Computed values

Crystal  Symmetry  Case  Functional  Largest shift of a host atom [Å]
In2Al4N5P  P3m1  neutral Al vacancy (site 4 of 4), 36-atom cell  PBEsol  0.737
Ru4Ge3C  R3  neutral Ru vacancy (site 2 of 2), 32-atom cell  PBE  0.420
CdZnSSe  Pmm2  neutral Cd interstitial, 32-atom cell  PBE  0.301
Hg2Mg  I4/mmm  neutral H_{i}, 27-atom supercell  PBE  0.317